Computed values

Formula, Symmetry, Method, Average volume per atom [Å^3/atom]
SiGe, Cm, Tersoff (force field), 21